cubic CsVAs2 in Fd-3m by r2SCAN => enthalpy of formation -0.4 eV per atom